{"formula": "CuAg", "sg": "R-3m", "xc": "PBEsol", "D(E) averaged from about 0.2 eV below to about 0.2 eV above EF [states/eV per atom]": 0.283, "mean carrier speed at the Fermi energy [10⁵ m/s]": 12.25}
{"formula": "SnMn3", "case": "(0001)-oriented film, about 8 Å thick, with Ti for the outermost Mn", "xc": "vdW-DF-C09", "remark": "doubtful", "D(E) averaged from about 0.2 eV below to about 0.2 eV above EF [states/eV per atom]": 0.978, "spin polarisation in the vicinity of the Fermi level [%]": -1.10, "highest spin moment of any atom [Bohr magnetons]": 1.782}
{"formula": "L21 FeRu2Si", "case": "(110) surface plane, 4.2 Å film", "xc": "r2SCAN", "D(E) averaged from about 0.2 eV below to about 0.2 eV above EF [states/eV per atom]": 0.867, "spin polarisation in the vicinity of the Fermi level [%]": 6.66, "highest spin moment of any atom [Bohr magnetons]": 3.244}
{"formula": "MoN", "sg": "P63/mmc", "case": "(10-10) surface, 12.4 Å film", "xc": "PBE", "D(E) averaged from about 0.2 eV below to about 0.2 eV above EF [states/eV per atom]": 0.537}
{"formula": "cuprostibite (dicopper antimonide)", "case": "(100) surface plane, 10.1 Å film", "xc": "WC", "D(E) averaged from about 0.2 eV below to about 0.2 eV above EF [states/eV per atom]": 0.307}
{"formula": "CoFe3", "sg": "Cmmm", "case": "(010) surface plane, 5.9 Å film", "xc": "PBE", "D(E) averaged from about 0.2 eV below to about 0.2 eV above EF [states/eV per atom]": 0.924, "spin polarisation in the vicinity of the Fermi level [%]": -45.00, "highest spin moment of any atom [Bohr magnetons]": 2.625}
{"formula": "CaF2-type cobalt disilicide", "case": "(110) surface plane, 3.8 Å film", "xc": "LDA", "D(E) averaged from about 0.2 eV below to about 0.2 eV above EF [states/eV per atom]": 0.625}
{"formula": "CuSnO2", "sg": "P4mm", "case": "sheet, 2 layers", "xc": "PBE+D3", "remark": "doubtful: the k-mesh, or the interpolation on it, may be too coarse", "D(E) averaged from about 0.2 eV below to about 0.2 eV above EF [states/eV per atom]": 0.287}
{"formula": "Ni3Pt2", "sg": "C2/m", "case": "(001) surface plane, 8.4 Å film", "xc": "PBE", "D(E) averaged from about 0.2 eV below to about 0.2 eV above EF [states/eV per atom]": 1.624, "spin polarisation in the vicinity of the Fermi level [%]": -67.31, "highest spin moment of any atom [Bohr magnetons]": 0.846}
{"formula": "Ni2Fe3", "case": "(0001)-oriented film, about 8 Å thick ({111} on the underlying cubic axes), with Mo for the outermost Fe", "xc": "PBEsol", "remark": "doubtful", "D(E) averaged from about 0.2 eV below to about 0.2 eV above EF [states/eV per atom]": 1.190, "spin polarisation in the vicinity of the Fermi level [%]": -18.34, "highest spin moment of any atom [Bohr magnetons]": 2.537}
{"formula": "NbTaC2", "sg": "P-6m2", "case": "(11-20) surface plane, 3.7 Å film", "xc": "PBEsol", "D(E) averaged from about 0.2 eV below to about 0.2 eV above EF [states/eV per atom]": 0.307}
{"formula": "zinc blende tantalum carbide", "case": "(110) surface plane, 15.3 Å film", "xc": "PBEsol", "D(E) averaged from about 0.2 eV below to about 0.2 eV above EF [states/eV per atom]": 0.364}
{"formula": "Ni2Pd2PtFe", "sg": "C2", "case": "(100) surface plane, 4.3 Å film", "xc": "PBE", "D(E) averaged from about 0.2 eV below to about 0.2 eV above EF [states/eV per atom]": 1.117, "spin polarisation in the vicinity of the Fermi level [%]": -60.69, "highest spin moment of any atom [Bohr magnetons]": 3.161}
{"formula": "niobium diselenide (NbSe2)", "sg": "P6_3/mmc", "xc": "r2SCAN+rVV10", "D(E) averaged from about 0.2 eV below to about 0.2 eV above EF [states/eV per atom]": 0.885}
{"formula": "L12 ScAl3", "sg": "Pm-3m", "case": "(111) surface, 11.8 Å film", "xc": "WC", "D(E) averaged from about 0.2 eV below to about 0.2 eV above EF [states/eV per atom]": 0.479}
{"formula": "Mn3Ge", "sg": "P6_3/mmc", "case": "(0001) surface plane, 8.2 Å film", "xc": "PBEsol", "D(E) averaged from about 0.2 eV below to about 0.2 eV above EF [states/eV per atom]": 1.488, "spin polarisation in the vicinity of the Fermi level [%]": 30.93, "highest spin moment of any atom [Bohr magnetons]": 2.089}
{"formula": "MoWVSi6", "sg": "Fmm2", "xc": "PBE", "D(E) averaged from about 0.2 eV below to about 0.2 eV above EF [states/eV per atom]": 0.334}
{"formula": "CuAl", "sg": "R-3m", "case": "(10-10) surface plane, 5.6 Å film", "xc": "PBE", "D(E) averaged from about 0.2 eV below to about 0.2 eV above EF [states/eV per atom]": 0.383}
{"formula": "NiCoGeSi3", "sg": "R3m", "case": "(11-20) surface plane, 7.7 Å film", "xc": "PBEsol", "D(E) averaged from about 0.2 eV below to about 0.2 eV above EF [states/eV per atom]": 0.440}
{"formula": "Ag3Pd", "case": "(100)-oriented film, about 10 Å thick, with Ni for the outermost Pd", "xc": "r2SCAN", "remark": "doubtful", "D(E) averaged from about 0.2 eV below to about 0.2 eV above EF [states/eV per atom]": 0.402}
{"formula": "NiSi", "sg": "Pmmn", "case": "(100) surface, 10.4 Å film", "xc": "PBE", "D(E) averaged from about 0.2 eV below to about 0.2 eV above EF [states/eV per atom]": 0.355}
{"formula": "PbCoIrCr", "sg": "F-43m", "case": "(110) surface plane, 6.7 Å film", "xc": "PBE", "remark": "doubtful", "D(E) averaged from about 0.2 eV below to about 0.2 eV above EF [states/eV per atom]": 1.267, "spin polarisation in the vicinity of the Fermi level [%]": 53.41, "highest spin moment of any atom [Bohr magnetons]": 3.247}
{"formula": "ZrTiSi2", "sg": "Pmc21", "case": "(010) surface, 15.5 Å film", "xc": "PBE", "D(E) averaged from about 0.2 eV below to about 0.2 eV above EF [states/eV per atom]": 0.646}
{"formula": "ZrTiC", "sg": "R3m", "xc": "PBEsol", "D(E) averaged from about 0.2 eV below to about 0.2 eV above EF [states/eV per atom]": 0.528, "mean carrier speed at the Fermi energy [10⁵ m/s]": 3.303}